Within SevenNet-0 (machine-learned potential), the (10-11) surface of hcp Rh (P63/mmc) (8.3 Å film) is found to have a specific surface energy of 1.84 J m-2.

FeB-type titanium monosilicide(100) surface (Pnma) (slab thickness = 16.3 Å) was studied in DFT-r2SCAN, where its specific surface energy equals 2.48 J m-2.